Simulation summary

Ni$_{7}$Fe$_{2}$Mn$_{5}$ (P4/mmm) by r2SCAN => heat of formation -0.21 eV/atom
Ge$_{2}$BiO$_{3}$ (C2/m) by SevenNet-0 (machine-learned potential) (remark: doubtful: it includes the strain energy of another functional's geometry) => heat of formation -1.05 eV/atom
YTiGe (P4/nmm) by r2SCAN => heat of formation -0.80 eV/atom
Ga$_{2}$MgO$_{4}$ (R3m) by SCAN+rVV10 (remark: doubtful: it includes the strain energy of another functional's geometry) => heat of formation -2.44 eV/atom
Hf2TiW3C2 (P3m1) by PBEsol => heat of formation -0.13 eV/atom
SnZrSc$_{6}$O$_{2}$ (Cm) by PBEsol => heat of formation -1.39 eV/atom
PtMoW$_{2}$ (R-3m) by MACE-MPA-0 (machine-learned potential) => heat of formation 0.19 eV/atom
AlRhIrTi (I-4m2) by PBEsol => heat of formation -1.00 eV/atom
Ga$_{2}$Cu$_{2}$Ca$_{2}$Ba (R-3m) by vdW-DF (remark: doubtful: it relaxed to a cell whose proportions differ from the given one's by over 8%) => heat of formation -0.34 eV/atom
C$_{3}$H$_{5}$ClN$_{2}$S (P2$_{1}$/c) by MACE-MPA-0+D3(BJ) (machine-learned potential) (remark: doubtful: it relaxed to a cell whose proportions differ from the given one's by over 8%) => heat of formation -0.18 eV/atom
Sn$_{2}$InNi$_{4}$Sb (I4/mmm) by HSE06 => heat of formation 0.07 eV/atom
LiAs$_{3}$O$_{8}$ (C2/m) by SevenNet-0 (machine-learned potential) => heat of formation -1.26 eV/atom